O_i near the a-HfO2/a-In2O3 interface, in amorphous In2O3, 2.3 Å away from interface 2, relaxed coordination 1 × In + 1 × O in charge state +2 and 3 × In in charge state -2 / HSE (remark: one site in one model; the glass itself may hold the carrier; the defect moves or rebonds away from this site; not converged with the cell's size; its depth differs with its charge; this method missed its lab check) / defect level (0/-2) above EV of a-In2O3 1.99 eV / trap level (0/-2) below EC of a-In2O3 0.04 eV / defect level (0/-2) above EV of a-HfO2 2.03 eV / trap level (0/-2) below EC of a-HfO2 3.52 eV